DFT results

| crystal | symmetry | case | method | remark | result |
|---|---|---|---|---|---|
| layer of (001)-oriented m-HfO2 with an amorphous SiO2 underlayer | - | O atom (bonded to 3 Hf at 2.02 to 2.09 Å; 2.5 Å from the defect's centre; 3.3 Å into the monoclinic HfO2 from the interface) at an O vacancy (charge -1; spin moment 1 μB; 2.5 Å into the monoclinic HfO2 from the interface) in a stack | r²SCAN ΔSCF on HSE06 geometries | atoms' shifts narrowly missed their lab check; one small model of the interface; the mean of any spin-split line | EB(O 1s, with defect) − EB(O 1s, same atom without defect) -0.32 eV |
| (101) surface of α-cristobalite SiO2 bearing 2.4 trimethylsiloxy and 2.4 OH groups per square nanometer | - | O atom (in a molecule with no bond to the surface; bonded to H and C; donating an H bond to O) of intact adsorbed EtCOOH, at a coverage of 0.61/nm² | r²SCAN ΔSCF on r²SCAN+rVV10 geometries | not checked against measurements; one of several forms of this termination; at best metastable, as a reacted form is lower | core-level O 1s binding-energy shift (relative to O bonded to H and C in gaseous EtCOOH) -1.59 eV; initial-state part of the O 1s shift (relative to O bonded to H and C in gaseous EtCOOH) -0.36 eV; final-state (screening) part of the O 1s shift (relative to O bonded to H and C in gaseous EtCOOH) -1.23 eV |
| amorphous Ga-Zn mixed oxide with a molar Ga-to-Zn ratio of 1:1 | - | hydroxyl's O at interstitial H (charge +1) | LAK ΔSCF on r²SCAN geometries | a learned potential made the glass; without the cell's charged background, about 0.2 eV higher per unit of positive charge; some sites include a lasting rearrangement of the glass | O 1s ⟨ΔEb⟩ over 32 sites (zero at the mean O binding energy of the film without defects) 1.59 eV; lowest O 1s core-level shift among 32 sites, relative to the mean O 1s binding energy of the defect-free film 0.90 eV; highest O 1s core-level shift among 32 sites, relative to the mean O 1s binding energy of the defect-free film 2.32 eV; average O 1s chemical shift for oxygen bonded to 2 Ga (6 sites, relative to the mean oxygen binding energy in the defect-free film) 1.85 eV; average O 1s BE shift for the 12 sites with 1 Ga and 1 Zn nearest neighbors (vs. the O mean in the defect-free film) 1.53 eV; average O 1s BE shift for the 9 sites with 1 Ga and 2 Zn nearest neighbors (vs. the O mean in the defect-free film) 1.42 eV |
| HfO2/SiO2 on Si0.75Ge0.25(001) strained to Si | - | O atom (bonded to 2 Si at 1.61 to 1.64 Å with an angle of 128°; 3.8 Å from the defect's centre; 0.9 Å into the amorphous SiO2 from the Si0.75Ge0.25/SiO2 interface at the channel's upper face) at P on Si's site with added H (charge 0; 1.9 Å into the Si0.75Ge0.25 from the Si0.75Ge0.25/SiO2 interface at the channel's upper face) in a stack | PBEsol ΔSCF on HSE06 geometries | atoms' shifts narrowly missed their lab check; one small model of the interface; the alloy is an ordered stand-in | O 1s XPS peak shift on the binding-energy scale, measured from the mean position inside the defect-free amorphous SiO2 covering the top of the channel -0.76 eV; initial-state effect on the O 1s core-level shift relative to the mean O 1s line of pristine amorphous SiO2 on the channel's upper face -0.22 eV; final-state contribution to the O 1s core-level shift, referenced to the mean line in the defect-free amorphous SiO2 on the channel's upper face -0.54 eV |
| pristine molybdenum (110) substrate | - | O atom (bonded to H and C, and to Mo of the surface) of intact adsorbed 2,2,6,6-tetramethyl-3,5-heptanedione (enol), at a coverage of 0.65/nm² | PBEsol ΔSCF on r²SCAN+rVV10 geometries | not checked against measurements | core-level O 1s binding-energy shift (relative to O bonded to H and C in gaseous Hthd, after adding the adsorbate-free surface's work function) 0.01 eV |
| SiO2 on Si3N4 | - | added O atom (bonded to 2 Si at 1.64 to 1.67 Å with an angle of 95°; 3.2 Å into the amorphous Si3N4 from the interface) at interstitial O (charge -2; 3.2 Å into the amorphous Si3N4 from the interface) in a stack | r²SCAN ΔSCF on HSE06 geometries | atoms' shifts narrowly missed their lab check; one small model of the interface; not converged with the cell's size; includes this model's interface dipole | O 1s XPS peak shift toward higher binding energy from the average position inside the amorphous SiO2 before the defect is introduced -2.38 eV |
| amorphous InGaZnO4 (cooled at 3 K/ps) | - | O atom (neighbours Ga at 1.84 Å (which has 4 O), In at 2.16 Å (4 O), In at 2.19 Å (6 O), In at 2.44 Å (6 O); 2.66 Å from the defect) at an O vacancy (charge +2; the missing O was bonded to 2 In, 1 Ga and 1 Zn; nearest metals Zn at 2.3 Å, Ga at 2.3 Å, In at 2.4 Å, In at 2.4 Å and Zn at 3.7 Å) | LAK ΔSCF on r²SCAN geometries | not checked against measurements; a learned potential made the glass; without the cell's charged background, about 0.2 eV higher per unit of positive charge | O 1s BE shift vs. mean O BE of the defect-free film 0.38 eV |
| amorphous In-Zn mixed oxide with a molar In-to-Zn ratio of 1:2 | - | O atom (neighbours Zn at 1.93 Å (which has 4 O), In at 2.05 Å (5 O), In at 2.13 Å (6 O); 3.23 Å from the defect) at an O vacancy (charge +2; the missing O was bonded to 3 Zn; nearest metals Zn at 2.1 Å, Zn at 2.2 Å, Zn at 2.8 Å, Zn at 2.8 Å and Zn at 3.2 Å) | HSE06 ΔSCF on r²SCAN geometries | not checked against measurements; a learned potential made the glass; without the cell's charged background, about 0.2 eV higher per unit of positive charge | O 1s BE shift vs. mean O BE of the defect-free film -0.90 eV |
| amorphous In-Ga-Zn oxide (In:Ga:Zn = 1:1:2) | - | O atom (neighbours Ga at 1.85 Å (which has 4 O), Zn at 1.90 Å (4 O), Ga at 1.93 Å (3 O); 3.07 Å from the defect) at an O vacancy (charge 0; the missing O was bonded to 1 Ga and 2 Zn; nearest metals Zn at 1.6 Å, Ga at 1.6 Å, Zn at 2.1 Å, Zn at 3.3 Å and Ga at 3.3 Å) | LAK ΔSCF on r²SCAN geometries | not checked against measurements; a learned potential made the glass; includes a lasting rearrangement of the glass | O 1s BE shift vs. mean O BE of the defect-free film 0.00 eV |
| HfZrO4 | Pc | W on Hf's site next to a vacancy of Zr, polar orthorhombic phase, Hf and Zr in alternate (001) planes, charge 0, atom: O with 1 O at 1.49 Å and 1 Hf at 2.11 Å, 1.7 Å from the defect | r²SCAN ΔSCF | such values missed their lab check | O 1s core-level shift relative to the same site in the perfect crystal 1.46 eV; O 1s BE shift referenced to the mean over O sites in the pristine host 1.24 eV; O 1s BE shift due to initial-state effects, relative to the same lattice site in the pristine bulk 1.23 eV; core-hole screening component of the oxygen 1s XPS chemical shift vs. the same crystallographic site in the defect-free crystal 0.23 eV |
| a-Al2O3-coated a-InGaZnO4 | - | O atom (bonded to 1 Ga at 1.89 Å, 2 Zn at 2.05 to 2.06 Å and 1 In at 2.29 Å; 2.5 Å from the defect's centre; 5.7 Å into the amorphous InGaZnO4 from the other interface) at an O vacancy (charge 0; 6.4 Å into the amorphous InGaZnO4 from the interface) in a stack | PBEsol ΔSCF on HSE06 geometries | atoms' shifts narrowly missed their lab check; one small model of the interface | EB(O 1s, with defect) − EB(O 1s, same atom without defect) 0.30 eV; initial-state O 1s binding energy shift relative to the same atom in the defect-free structure 0.56 eV; O 1s chemical shift due to final-state effects, relative to the same atom in the defect-free system -0.26 eV |
| monoclinic HfO2 | P2_1/c | (F_i–Ti_Hf) defect complex, charge -1, atom: O with 3 Hf at 2.10 to 2.19 Å and 1 Ti at 2.49 Å, 2.5 Å from the defect | PBEsol ΔSCF on r²SCAN geometries | such values missed their lab check | O 1s core-level shift relative to the same site in the perfect crystal -0.56 eV; O 1s BE shift referenced to the mean over O sites in the pristine host -0.32 eV |
| pristine copper (100) substrate | - | O atom (bonded to H and C) of intact adsorbed acetic acid, at a coverage of 0.99/nm² | r²SCAN ΔSCF on r²SCAN+rVV10 geometries | not checked against measurements | O 1s BE shift (adsorbate-free surface WF added, ref. O bound to H and C in AcOH gas) -1.87 eV; initial-state part of the O 1s shift (relative to O bonded to H and C in gaseous AcOH, after adding the adsorbate-free surface's work function) 1.13 eV; final-state (screening) part of the O 1s shift (relative to O bonded to H and C in gaseous AcOH, after adding the adsorbate-free surface's work function) -3.00 eV |
| amorphous Ga-Zn mixed oxide with a molar Ga-to-Zn ratio of 1:2 | - | O atom (neighbours Ga at 1.84 Å (which has 4 O), Zn at 1.88 Å (4 O), Zn at 1.90 Å (4 O)), defect-free, melt-quenched sample 5 | HSE06 ΔSCF on r²SCAN geometries | not checked against measurements; a learned potential made the glass | O 1s BE shift vs. mean O BE of the defect-free film 0.08 eV |
| a-HfO2-coated a-In3GaZn2O8 | - | added O atom (bonded to 1 Zn at 1.96 Å, 1 Hf at 2.08 Å and 1 In at 2.12 Å; 0.7 Å into the amorphous HfO2 from the interface) at interstitial O (charge -2; 0.7 Å into the amorphous HfO2 from the interface) in a stack | r²SCAN ΔSCF on HSE06 geometries | atoms' shifts narrowly missed their lab check; one small model of the interface; includes a wider rearrangement of the stack | O 1s XPS peak shift toward higher binding energy from the average position inside the amorphous HfO2 before the defect is introduced -1.40 eV |
| Al2O3 film on the Al0.25Ga0.75N(0001) substrate | - | O atom (bonded to 3 Al at 1.74 to 1.85 Å; 2.9 Å from the defect's centre; 1.3 Å into the amorphous Al2O3 from the interface at the N face (000-1) of Al0.25Ga0.75N) at an N dangling bond (backed by two Ga and one Al) with S in place of the N (charge 0; 0.6 Å into the Al0.25Ga0.75N from the interface at the N face (000-1) of Al0.25Ga0.75N) in a stack | PBEsol ΔSCF on HSE06 geometries | atoms' shifts narrowly missed their lab check; one small model of the interface; the glass has partly ordered | O 1s XPS peak shift toward higher binding energy from the average position inside the amorphous Al2O3 before the defect is introduced 0.36 eV; initial-state contribution to the O 1s core-level shift relative to the mean line position inside defect-free amorphous Al2O3 0.41 eV; O 1s final-state shift, referenced to the mean peak position in the interior of the pristine amorphous Al2O3 -0.05 eV |
| amorphous In-Ga oxide (In:Ga = 2:1) | - | O atom (neighbours Ga at 1.82 Å (which has 5 O), In at 2.09 Å (5 O), In at 2.31 Å (6 O); 2.55 Å from the defect) at interstitial H (charge -1; as H on metal; nearest metals Ga at 1.7 Å, In at 1.9 Å, Ga at 3.0 Å, In at 3.2 Å and In at 3.4 Å) | r²SCAN ΔSCF | not checked against measurements; a learned potential made the glass; the structure isn't a minimum in HSE06; usually not the lowest form at this charge; without the cell's charged background, about 0.2 eV higher per unit of positive charge | O 1s BE shift vs. mean O BE of the defect-free film -0.71 eV |
| metal-insulator-metal stack of monoclinic (010) HfO2 with (001) TiN electrodes | - | O atom (bonded to 1 Mg at 1.92 Å, 1 Hf at 1.95 Å and 1 Ti at 1.96 Å; bonded to the added Mg; 2.0 Å into the monoclinic HfO2(010) from the electrode's outer plane) at Mg on Hf's site (3.2 Å into the monoclinic HfO2(010) from the electrode's outer plane) in a stack | r²SCAN ΔSCF | atoms' shifts narrowly missed their lab check; one small model of the interface; the stack has a lower, rebuilt form; the shift's zero is unsure by a few tenths of an eV | ΔEB(O 1s) with respect to the mean EB 3 to 5.5 Å from the metal in monoclinic HfO2(010) without the defect -1.10 eV |
| amorphous In-Ga-Zn oxide (In:Ga:Zn = 3:2:1) | - | O atom (neighbours Ga at 1.88 Å (which has 4 O), Ga at 2.02 Å (5 O), In at 2.29 Å (5 O), In at 2.39 Å (6 O)), defect-free, quenched sample 4 | HSE06 ΔSCF on r²SCAN geometries | not checked against measurements; a learned potential made the glass | O 1s BE shift vs. mean O BE of the defect-free film 0.35 eV |
| AlN(10-10) (clean surface) | - | O atom (in C5H2F5O2; bonded to H and C, and to Al of the surface; donating an H bond to O) of reacted hexafluoroacetylacetone (enol) (split into C5H2F5O2 (on Al and N) and F (on Al)), at a coverage of 1.08/nm² | r²SCAN ΔSCF on r²SCAN+rVV10 geometries | not checked against measurements; other products may be lower | O 1s XPS chemical shift vs. O bonded to H and C in gaseous hexafluoroacetylacetone -1.02 eV; initial-state part of the O 1s shift (relative to O bonded to H and C in gaseous Hhfac) 0.14 eV; final-state (screening) part of the O 1s shift (relative to O bonded to H and C in gaseous Hhfac) -1.16 eV |
| amorphous HfO2 on amorphous Al2O3 | - | O atom (bonded to 2 Al at 1.73 to 2.11 Å and 1 Hf at 2.00 Å; 3.4 Å from the defect's centre; 0.5 Å into the amorphous Al2O3 from the interface) at interstitial H (charge +1; 1.9 Å into the amorphous Al2O3 from the interface) in a stack | r²SCAN ΔSCF on HSE06 geometries | atoms' shifts narrowly missed their lab check; one small model of the interface | O 1s XPS peak shift toward higher binding energy from the average position inside the amorphous Al2O3 before the defect is introduced 0.26 eV |
| In-Ga-Zn oxide (amorphous, 1:4:1 metal atomic ratio) | - | O atom (neighbours Ga at 1.87 Å (which has 4 O), Ga at 1.90 Å (5 O), Zn at 2.00 Å (4 O)), defect-free, melt-quenched sample 4 | LAK ΔSCF on r²SCAN geometries | not checked against measurements; a learned potential made the glass | O 1s BE shift vs. mean O BE of the defect-free film -0.31 eV |
| In-Ga-Zn oxide (amorphous, 1:3:6 metal atomic ratio) | - | O atom (of a hydroxyl; neighbours Zn at 1.98 Å (which has 4 O), Zn at 2.05 Å (4 O), Zn at 2.08 Å (4 O); H at 0.997 Å; 1.0 Å from the defect) at interstitial H (charge +1; as a hydroxyl; nearest metals Zn at 2.4 Å, Zn at 2.4 Å, Zn at 2.5 Å, Ga at 2.6 Å and Zn at 2.6 Å) | r²SCAN ΔSCF | a learned potential made the glass; without the cell's charged background, about 0.2 eV higher per unit of positive charge | O 1s BE shift vs. mean O BE of the defect-free film 1.15 eV |
| alpha-BeO | - | (Li_Be–F_O) defect complex, charge 0, atom: O with 3 Be at 1.58 to 1.59 Å and 1 Li at 1.79 Å, 1.8 Å from the defect | HSE06 ΔSCF on r²SCAN geometries | such values missed their lab check | O 1s core-level shift relative to the perfect crystal -0.89 eV |
| amorphous Ga-Zn mixed oxide with a molar Ga-to-Zn ratio of 5:1 | - | O atom (neighbours Ga at 1.90 Å (which has 4 O), Ga at 1.94 Å (4 O), Zn at 2.00 Å (4 O), Zn at 2.22 Å (4 O); 2.38 Å from the defect) at an O vacancy with one H 2.4 Å away (charge -1; as H on metal; the missing O was bonded to 3 Ga; the metals nearest to the vacant site are Ga at 1.5 Å, Ga at 1.7 Å, Ga at 2.1 Å, Ga at 3.1 Å and Zn at 3.4 Å) | r²SCAN ΔSCF | not checked against measurements; a learned potential made the glass; metals trap two of the electrons; without the cell's charged background, about 0.2 eV higher per unit of positive charge | O 1s BE shift vs. mean O BE of the defect-free film -0.66 eV |
| SiO2/Si(001) stack | - | O atom (bonded to 2 Si at 1.62 to 1.64 Å with an angle of 167°; 3.8 Å from the defect's centre; 1.1 Å into the amorphous SiO2 from the interface) at a Si dangling bond (backed by three Si, a model of the Pb1 centre) with added Br (charge 0; at the interface) in a stack | PBEsol ΔSCF on HSE06 geometries | atoms' shifts narrowly missed their lab check; one small model of the interface | EB(O 1s, with defect) − EB(O 1s, same atom without defect) -0.13 eV; initial-state O 1s binding energy shift relative to the same atom in the defect-free structure -0.09 eV; O 1s chemical shift due to final-state effects, relative to the same atom in the defect-free system -0.04 eV |
| a-SiO2-coated a-InGaZnO4 | - | O atom (bonded to 1 H at 0.97 Å and 2 In at 2.09 to 2.13 Å; bonded to the added H; 0.9 Å into the amorphous InGaZnO4 from the interface) at a Ga vacancy with added 2 H (charge +1; 2.1 Å into the amorphous InGaZnO4 from the interface) in a stack | r²SCAN ΔSCF on HSE06 geometries | atoms' shifts narrowly missed their lab check; one small model of the interface; includes a wider rearrangement of the stack; an unsure alignment; atoms move off their sites | O 1s XPS peak shift toward higher binding energy from the average position inside the amorphous InGaZnO4 before the defect is introduced 1.43 eV |
| α-Al2O3 | R-3c | Hf on Al's site next to a vacancy of Al, charge -2, atom: O with 3 Al at 1.75 to 1.84 Å, 2.1 Å from the defect | PBEsol ΔSCF on r²SCAN geometries | such values missed their lab check | O 1s core-level shift relative to the perfect crystal -1.65 eV |
| amorphous SiO2 layer between (0001)-oriented ruthenium electrodes with an additional 1.1 oxygen atoms per square nanometre | - | O atom (bonded to 1 Si at 1.66 Å, 1 Al at 1.88 Å and 1 Ru at 2.20 Å; bonded to the added Al; 1.6 Å into the amorphous SiO2 from the electrode's outer plane) at Al on Ru's site (in the electrode's outer plane) in a stack | LAK ΔSCF on r²SCAN geometries | atoms' shifts narrowly missed their lab check; one small model of the interface; the shift's zero is unsure by a few tenths of an eV | O 1s core-level shift (CLS) referenced to the average binding energy 3 to 5.5 Å from the metal in amorphous SiO2 with the defect absent -1.59 eV |
| amorphous In-Ga-Zn oxide (In:Ga:Zn = 1:1:4) | - | O atom (neighbours Zn at 1.96 Å (which has 4 O), Zn at 1.99 Å (3 O), In at 2.11 Å (5 O), In at 2.46 Å (6 O); 3.05 Å from the defect) at interstitial H (charge -1; as H on metal; nearest metals Zn at 1.6 Å, Zn at 1.7 Å, Ga at 3.0 Å, Ga at 3.1 Å and Zn at 3.6 Å) | r²SCAN ΔSCF | not checked against measurements; a learned potential made the glass; usually not the lowest form at this charge; without the cell's charged background, about 0.2 eV higher per unit of positive charge | O 1s BE shift vs. mean O BE of the defect-free film -0.27 eV |
| amorphous Al2O3 between Mo(110) electrodes with 6.2 more O per nm² | - | O atom (bonded to 3 Al at 1.76 to 1.83 Å; 2.5 Å from the defect's centre; 3.3 Å into the amorphous Al2O3 from the electrode's outer plane) at an O vacancy (3.7 Å into the amorphous Al2O3 from the electrode's outer plane) in a stack | LAK ΔSCF on r²SCAN geometries | atoms' shifts narrowly missed their lab check; one small model of the interface; the stack has a lower, rebuilt form | EB(O 1s, with defect) − EB(O 1s, same atom without defect) -0.14 eV |
| Ti3AlC–monoclinic HfO2–Ti3AlC junction with all three layers (001)-oriented | - | O atom (bonded to 3 Hf at 2.01 to 2.12 Å; 2.6 Å from the defect's centre; 3.5 Å into the monoclinic HfO2(001) from the electrode's outer plane) at interstitial O (1.9 Å into the monoclinic HfO2(001) from the electrode's outer plane) in a stack | PBEsol ΔSCF on r²SCAN geometries | atoms' shifts narrowly missed their lab check; one small model of the interface; the stack's own moments are left out | EB(O 1s, with defect) − EB(O 1s, same atom without defect) -0.04 eV; initial-state O 1s binding energy shift relative to the same atom in the defect-free structure -0.18 eV; O 1s chemical shift due to final-state effects, relative to the same atom in the defect-free system 0.14 eV |